Computed values

crystal & system & method & remark & ¹⁷O QCC (C_Q) [MHz] \\
\hline
amorphous InGaZnO$_{4}$ with a low mass density of 5.24 g cm⁻³ & O atom (bonded to 3 In and 1 Ga at 1.92 to 2.47 Å), quenched structure 6, no defects & HSE06 on r2SCAN geometries & such values missed their lab check; a learned potential made the glass & 3.99 \\